Computed values

r2SCAN+rVV10 gives the K-Bi compound KBi3 (Pm-3m) a mean atomic volume of 31.3 Å³ per atom. r²SCAN gives the (111) face of lanthanum tin fluoride (LaSnF) (P4/nmm) a work function of 2.42 eV. HSE gives wurtzite zinc selenide (P63mc) (wavelength: 248) a HSE06 refractive index at 248 nm of 3.42 and a double refraction at 248 nm calculated from HSE06 hybrid-functional bands of 0.277. linear response in PBEsol predicts that LiZn2GeO4 (I-42m) has a λe-ph of 0.73. r²SCAN predicts that kesterite copper zinc germanium sulfide has a lattice thermal conductivity along the most conductive direction at room temperature (BTE, r2SCAN) of 8.24 W/m-K. r²SCAN gives AlB2-type beryllium diboride an rms electron velocity at the Fermi level of 13.09 10⁵ m/s, a plasma frequency along the a axis of 8.52 eV, an ωp,b of 8.52 eV and a plasma energy along the c direction of 11.98 eV. r2SCAN+rVV10 predicts that Na3W2O7 (Cmc21) has a width of the transparency window above the lowest plasmon of 2.09 eV, a hyperbolic bandwidth of 1.35 eV, a chroma in the L*a*b* color space of 13, a L* colour parameter of 33, a colour coordinate a* of 1 and a CIE 1976 colour parameter b* of -13. r²SCAN predicts that BeSiAs2 (P-4m2) has a mass per unit volume of 4.10 g/cm^3, a formation energy ΔEcp relative to the most competing phases of 7 meV per atom and an energy of cohesion of 3.83 eV atom⁻¹. r2SCAN+rVV10 gives ordered Hf0.5Zr0.5SeS2 (Pm) a K0 of 43 GPa. r²SCAN gives Sc4As3Se (Pm-3m) (spin-orbit: if heavy) an electrical resistivity of a square nanowire 8 nm wide at room temperature (r2SCAN, with any SOC correction) of 35.3 micro-ohm cm. r²SCAN predicts that the Pd-Cu-Zn-Al compound Pd2CuZn2Al (P4/mmm) has a hyperbolic bandwidth of 0.00 eV, a chroma in the L*a*b* color space of 29, a L* colour parameter of 89, a colour coordinate a* of 0.00, a CIE 1976 colour parameter b* of 29 and a lowest plasma energy Ep over electric-field directions of 7.22 eV. r²SCAN predicts that cesium strontium tin oxide (Cs2SrSnO3) (P21/m) has a calculated smallest direct band-gap energy Eg,dir of 2.50 eV. HSE predicts that NaAgGaAlO4 (P2/m) has a calculated energy gap of 3.30 eV. r²SCAN predicts that barium copper scandium sulfide (BaCuScS3) (Cmcm) has an aa component of the lattice thermal conductivity tensor at room temperature (BTE with r2SCAN force constants) of 4.31 W/m-K, a lattice contribution to the thermal conductivity along b at room temperature (Boltzmann transport, r2SCAN meta-GGA) of 2.37 W/m-K, a c-axis lattice thermal conductivity at room temperature from the Boltzmann transport equation with r2SCAN of 2.76 W/m-K, a mean free path above which phonons carry half of the heat at room temperature (Boltzmann transport, r²SCAN) of 16.8 nm, an average LTC at room temperature excluding isotope scattering, from r2SCAN Boltzmann transport calculations of 3.17 W/m-K and a 4ph scattering rate Γ_4ph normalised by the total rate for heat-carrying modes at room temperature (BTE with r2SCAN force constants) of 9.0 %. r²SCAN predicts that the Gd5Zn2As3O5(01-13) surface (P3m1) has a γ_surf of 0.69 J/m2. r²SCAN gives sodium lutetium magnesium sulfide (NaLuMg6S8) (P-3m1) (temperature: 300) a lattice thermal conductivity along the most conductive direction at room temperature (BTE, r2SCAN) of 12.09 W/m-K, an average LTC at room temperature excluding isotope scattering, from r2SCAN Boltzmann transport calculations of 9.01 W/m-K, a 4ph scattering rate Γ_4ph normalised by the total rate for heat-carrying modes at room temperature (BTE with r2SCAN force constants) of 12.6 %, a mean free path above which phonons carry half of the heat at room temperature (Boltzmann transport, r²SCAN) of 28.0 nm, an aa component of the lattice thermal conductivity tensor at room temperature (BTE with r2SCAN force constants) of 12.09 W/m-K and a lattice contribution to the thermal conductivity along b at room temperature (Boltzmann transport, r2SCAN meta-GGA) of 12.09 W/m-K. HSE gives ZnO (zinc oxide) (P63mc) a calculated smallest direct band-gap energy Eg,dir of 2.46 eV. In experiments on ZnO (hexagonal, P63mc), the band gap is 3.3 eV. HSE predicts that CsAgSe (P4/nmm) has a calculated energy gap of 1.68 eV. r2SCAN+D4 predicts that AsTeSe4 (C2/m) has a mean atomic volume of 25.2 Å³ per atom. r2SCAN, harmonic predicts that AgHgBeInTe4 (I-4) has a lowest zone-center optical phonon frequency from r2SCAN (imaginary modes shown as negative) of 35 1/cm, a frequency of the top phonon branch at Γ at the r2SCAN level, ignoring LO-TO splitting of 424 1/cm, a r2SCAN frequency of the softest cell-doubling mode (imaginary shown as negative) of 24 1/cm, a frequency of the leading phonon instability in r²SCAN (negative, 0 if no mode is unstable) of 0 1/cm, an upper limit of the r2SCAN phonon spectrum of 431 1/cm and a mean vibrational frequency from the r²SCAN functional of 134 1/cm. r²SCAN gives copper gold vanadium selenide (Cu2AuVSe4) (P-42c) a mass per unit volume of 6.13 g/cm^3, a formation energy ΔEcp relative to the most competing phases of 34 meV per atom and an energy of cohesion of 3.73 eV atom⁻¹. r2SCAN+rVV10 gives magnesium beryllium selenide (MgBeSe2) (P-4m2) a mean atomic volume of 21.3 Å³ per atom. r²SCAN gives B22P4S3 (R-3m) a mass per unit volume of 2.61 g/cm^3, a formation energy ΔEcp relative to the most competing phases of 46 meV per atom and an energy of cohesion of 5.79 eV atom⁻¹. r²SCAN predicts that pyrite-type CdS2 (Pa-3) has a magnetic moment per atom of 0.00 μ_B/atom. r²SCAN predicts that the (012) face of sodium scandium titanium oxide (NaScTi15O32) (Pmm2) (remark: perhaps lowered by a distortion) has a γ_surf of 0.24 J/m2. r2SCAN+rVV10 predicts that the TlCu3In6SiTe13(02-21) surface (R3) (remark: may be polar) has a γ_surf of 0.48 J/m2. r2SCAN+rVV10 gives the Co-Ni-Be compound CoNiBe2 (P4/mmm) a mass per unit volume of 6.63 g/cm^3, a formation energy ΔEcp relative to the most competing phases of 1 meV per atom, an energy of cohesion of 4.76 eV atom⁻¹ and a D(EF) of 0.39 per eV per atom. the Boltzmann equation for a metal (on r2SCAN's electron-phonon coupling, with PBEsol's spin-orbit correction) gives Pt6AsTe3 (R3m) (spin-orbit: if heavy) a r2SCAN electron-phonon resistivity at room temperature, SOC-corrected where applicable of 26.49 micro-ohm cm, an electrical resistivity due to phonon scattering at room temperature in the direction of highest conductivity (r²SCAN plus any spin-orbit coupling correction) of 19.20 micro-ohm cm, a ρ_max/ρ_min over directions (r2SCAN, SOC-corrected where applicable) of 5.72, an electron λ_mfp (300 K, r2SCAN, any SOC correction applied) of 8.2 nm, a τ_Drude (300 K, r2SCAN, SOC-corrected where applicable) of 13.5 fs and an electrical resistivity of a square nanowire 8 nm wide at room temperature (r2SCAN, with any SOC correction) of 33.4 micro-ohm cm. r2SCAN+rVV10 gives OsTeSe (P21/c) a formation energy per atom of -0.12 eV atom⁻¹. r²SCAN gives barium calcium tin oxide (Ba4Ca2Sn9O24) (C2/m) a formation energy per atom of -2.30 eV atom⁻¹. HSE gives beryllium platinum telluride (Be5PtTe6) (P-4m2) a calculated energy gap of 1.21 eV. r²SCAN predicts that D8m pentatungsten trisilicide has a mean atomic volume of 14.5 Å³ per atom.